Simulation summary

At the transition-state theory on rev-vdW-DF2//r2SCAN+rVV10 level, the reaction C8H17S* + H2O → OctSH + OH* at a full inhibitor layer of 1-octanethiol (bound by OctSH → C8H17S* + ½ H2; 6.1 per nm²) on W (110), bare (1.48 nm² cell, gas at 10 Pa) (remark: r2SCAN+rVV10 missed its lab check on layers' densities and losses; a higher saddle may lie on the way) shows a log10 of the reverse rate constant in s⁻¹ at 250 °C of 11.2 and a log10 of the reactive uptake coefficient at 250 °C of -16.7.
At the optB88-vdW//r2SCAN+rVV10 level, the reaction O-H* + MoO2Cl2 → O-MoO2Cl* + HCl at a full inhibitor layer of acetic acid (bound by AcOH + OH* → C2H3O2* + H2O; 4.1 per nm²), less one molecule per cell, on Mo native oxide, modeled as a-MoO3 with 4.1 OH/nm² (1.46 nm² cell) (remark: not checked against measurements; a structure isn't fully relaxed; from a constrained structure, not a true saddle; one patch of a glass that a learned potential made; the reference layer relaxed to a lower form) shows a transition-state energy relative to the separated reactants of -0.29 eV, an E_TS − E_IS, with the adsorbed state as initial state (IS) of 0.39 eV and a transition-state energy difference between the inhibited and uninhibited surfaces (inhibited − uninhibited, each at its best site) of -0.29 eV.